crystal, system, functional, remark, result
the gas-phase dissociative electron attachment e⁻ + AlCl2(OtBu) → AlCl(OtBu) + Cl⁻, -, B2GP-PLYP-D3(BJ)//ωB97X-D3(BJ), not checked against measurements, 0 K thermochemical threshold energy 1.47 eV
HF2⁻-induced splitting of the Si–N bond of the water-solvated silicon nitride cluster Si(NH2)3-NHSiF3, "3 additional explicit water molecules, 1 M etchant, associative mechanism", PBE0-D3(BJ)/SMD//B3LYP-D4, "this method missed its lab check; in ωB97M-V/SMD it lies below a neighboring minimum, so is no barrier from that side", "relative Gibbs energy of TS3 (Si-N scission and H transfer, 25 °C, separated reactants = 0) 39.4 kJ/mol"